Computed values

Q: What does r²SCAN+D3(BJ) give for SrMg4Sc (F-43m, no. 216) (+1.6% uniaxial strain along [110])?
A: The volume is 27 Å^3/atom.

Task: estimate the BEEF-vdW result for Nb2Co (I4/mcm).
Answer: volume 16 Å^3/atom

Task: estimate the DFT (PBEsol) result for In2AsBi (I-42d, no. 122).
Answer: volume 33 Å^3/atom

Task: estimate the r2SCAN meta-GGA result for KAuBr2 (R-3m, no. 166).
Answer: volume 44 Å^3/atom

Q: What does DFT (PBEsol) give for Sr2FeAuO6 (R-3) (remark: not the ground state)?
A: The volume is 12 Å^3/atom.

Task: estimate the DFT (PBEsol) result for W2IrNiCu2Al2 (P-4m2, no. 115).
Answer: volume 13 Å^3/atom

Q: What does GFN1-xTB (tight binding) give for NbWS4 (P2/m, no. 10)?
A: The volume is 16 Å^3/atom.

Task: estimate the HSE06 hybrid DFT result for SnMo3Se8 (R-3, no. 148).
Answer: volume 22 Å^3/atom